r²SCAN predicts that a Na-for-Ga substitution in β-gallium oxide (on Ga bonded to 6 O at 2.00 Å on average, magnetization 0 μB per cell at charge 0 and 1 μB per cell at charge -1) (remark: the spin is unsure; from an extrapolated curve; such values missed their lab check) has a relaxation energy in charge state 0, from the equilibrium geometry of charge state -1 of 0.51 eV and a relaxation energy in charge state -1, from the equilibrium geometry of charge state 0 of 4.05 eV. DD-r2SCAN gives the H–Si complex (H_i–Si_C) in C (carbon) in Fd-3m (total magnetization (μB): 1 for q = 0, 0 for q = -1, metastable minimum for q = 0) (remark: the pair isn't bound at some charges; such values missed their lab check) a relaxation energy in charge state 0, from the equilibrium geometry of charge state -1 of 0.41 eV, a Huang–Rhys S of the final charge state 0 after a vertical transition at the geometry of charge state -1 of 5.1, an accepting-mode phonon energy ħΩ for charge state 0, along the 0/-1 configuration coordinate of 80 meV, a relaxation energy in charge state -1, from the equilibrium geometry of charge state 0 of 0.40 eV, a Huang–Rhys S of the final charge state -1 after a vertical transition at the geometry of charge state 0 of 4.5 and an accepting-mode phonon energy ħΩ for charge state -1, along the 0/-1 configuration coordinate of 88 meV.